Simulation summary

We ran r2SCAN on Mg$_6$PdAg$_3$ in P2$_1$/m, monoclinic and found that its calculated band gap is 0.00 eV.
We ran HSE06 on RaV$_2$O$_5$ in Pmmn, orthorhombic and found that its calculated band gap is 3.37 eV.
When C$_3$H$_6$BrLiN$_2$ in P2$_1$/c, monoclinic is calculated with HSE06, the calculated band gap is 5.82 eV.
When ZrIrSi in P-62m, hexagonal is calculated with r2SCAN, the calculated band gap is 0.00 eV. In the lab, ZrIrSi (C37 (Co2Si type), Pnma) shows a band gap of 0 eV (a metal, no gap).
When C$_{11}$H$_{12}$N$_2$O$_3$S in P-1, triclinic is calculated with HSE06, the calculated band gap is 3.96 eV.
We ran r2SCAN on Gd$_3$Ni$_8$Sn$_4$ in P6$_3$mc, hexagonal and found that its calculated band gap is 0.00 eV.
We ran r2SCAN on CaYON in P4/mmm, tetragonal and found that its calculated band gap is 1.12 eV.
When elpasolite Cs$_2$NaLuF$_6$ is calculated with HSE06, the calculated band gap is 9.03 eV.
We ran HSE06 on FrKTl$_2$Cl$_8$ in I-4, tetragonal and found that its calculated band gap is 3.77 eV.
We ran HSE06 on Rb$_2$B$_2$S$_5$ in Pnma, orthorhombic and found that its calculated band gap is 3.91 eV.
When C$_{11}$H$_{14}$Cl$_3$NO$_3$ in P2$_1$, monoclinic is calculated with HSE06, the calculated band gap is 5.40 eV.
We ran HSE06 on K$_2$PmPuO$_6$ in Fm-3m, cubic (remark: 4f levels left out) and found that its calculated band gap is 3.28 eV.
When Ba$_3$CaTi$_2$O$_8$ in P-3m1, trigonal is calculated with GW (G₀W₀@r2SCAN), the calculated band gap is 6.57 eV.
We ran HSE06 on K$_2$TcN$_3$ in Cmcm, orthorhombic and found that its calculated band gap is 1.21 eV.
When MgFe2Br8 in C2/m is calculated with HSE06, the calculated band gap is 2.82 eV.
When LaV(PO4)2 in C2 is calculated with HSE06, the calculated band gap is 3.45 eV.
When CdSbCl in Ima2 is calculated with r2SCAN+rVV10, the calculated band gap is 0.43 eV.
We ran r2SCAN on RaReO4 in I41/a and found that its calculated band gap is 0.96 eV.
When FeRhIr$_2$ in P4/mmm, tetragonal is calculated with r2SCAN, the calculated band gap is 0.00 eV.
When Pt$_2$In$_2$O$_7$ in Fd-3m, cubic is calculated with GW (G₀W₀@r2SCAN), the calculated band gap is 3.63 eV.
When Hf$_4$Fe$_2$Sn$_5$ in P2/m, monoclinic is calculated with HSE06, the calculated band gap is 0.00 eV.
When Na$_2$Ag$_2$NpSe$_4$ in C2/m, monoclinic is calculated with HSE06, the calculated band gap is 1.41 eV.
When Nb2PtSe4S2 in C2/m is calculated with HSE06, the calculated band gap is 0.00 eV.
When Sr2CaBr6 in P42/mnm is calculated with HSE06, the calculated band gap is 5.69 eV.